PET-OMat-S (machine-learned potential) run on Ga3AlP4 (space group R3m), at 1.5 GPa finished: mean atomic volume = 20.5 Å3/atom